HSE predicts that PbMgSeTe (P3m1) (at 4.5 GPa) has a calculated smallest direct gap of 1.478 eV.
GGA-PBEsol predicts that CsCl-type AgZn has a density of states within about 0.2 eV of the Fermi level of 0.240 states/eV per atom and a mean Fermi velocity of 14.15 10⁵ m/s.
GGA-PBE predicts that Au2SnTe4Zn (I-42m) (+3.38% shear, axes [110] and [001]) has a density of states at the Fermi level of 0.196 states/eV per atom.
PET-OMat-S (machine-learned potential) gives CaCd2Sb2 (P-3m1) (lattice fixed to that of CaMn2Sb2) (remark: without LO-TO splitting) a highest zone-center phonon frequency of 178 cm⁻¹.
GGA-PBEsol predicts that ordered TlGaSe0.5Te1.5 (Fmm2) (uniaxial strain ∥ [100]: -0.75%) has a longest distance from Tl to its first shell of neighbours of 3.509 Å and a mean transverse strain of 0.214 %.
PW91 gives a 2D slab of Te2W (+0.8% in-plane uniaxial strain perpendicular to the shortest lattice vector) an energy relative to the unstrained cell of 0.593 meV/atom and a uniaxial stress, positive in tension of 0.659 N/m.
PBE+D3 predicts that AuI (P4_2/ncm) has a hole mass (harmonic mean over directions) of 0.560 m_e.
DFT-LDA predicts that BiLaMn2Sb (P3m1) has a net magnetic moment of 0.03 μB per atom.
DFT-LDA predicts that BaPbO3 (Imma) (started as C2/m) (remark: doubtful: it includes the strain energy of another functional's geometry) has an energy relative to the Imma structure of 0.01 meV/atom.
PBE+U predicts that MnCo2TiF10 (P21/c) has a formation energy of -2.94 eV per atom.
TPSS gives NbSbO5 (Cc) (remark: doubtful: it includes the strain energy of another functional's geometry) a formation energy of -1.92 eV per atom.
rev-vdW-DF2 gives AlCuSb4Te8 (C2/m) (uniaxial strain ∥ [010]: +1%) a lattice constant a of 26.74 Å, a lattice constant b of 4.282 Å, a lattice constant c of 7.294 Å, a density of 6.383 g/cm³, a mean distance to the nearest neighbour of 2.900 Å and a shortest distance from Sb to its first shell of neighbours of 2.916 Å.